At the HSE level, AgAlSiSe₄ [I4̄, no. 82] shows a calculated band gap of 2.89 eV.
According to vdW-DF3-opt1, TiSn₂O₆ [P3̄1m, no. 162] (same cell size and shape as ZrSn₂O₆) has a lowest optical phonon at the zone centre (negative if imaginary) of 81.13 cm⁻¹.